DFT results

r2SCAN gives Fe2Co3NiCuTe (R-3m, #166) a calculated Eg of 0.00 eV.
r2SCAN+rVV10 gives silver beryllium gold oxide (AgBe6Au11O24) (P-1, #2) a D_calc of 8.91 g/cc, an energy above the convex hull of competing phases of 14 meV atom⁻¹ and an E_coh of 4.25 eV/atom.
r2SCAN predicts that terbium iridium phosphide (TbIr2P) (Pnma, #62) has an average volume per atom of 16.4 Å^3/atom.
the RPA on the rivals' mixture (on r2SCAN's orbitals) gives LaPdGe2 (Cmcm) a RPA energy relative to competing phases of 1 meV atom⁻¹.